r²SCAN predicts that cubic SrTlF$_3$ (Pm$\bar{3}$m) (constrained to the TlYbF$_3$ lattice) has a median energy of optical transitions of 8.668 eV.